Calculated properties

Calculations on HfO2 in Pca21 (-3% biaxial strain in the (001) plane, other dimensions held) with hybrid DFT (HSE06) yield a theoretical minimum direct energy gap of 6.198 eV. In experiments on unstrained HfO2 (phase not stated), the smallest direct gap is 5.9 eV. With RS-DDH, we obtain for CsKZn2P2 in P-3m1 a theoretical minimum direct energy gap of 1.461 eV.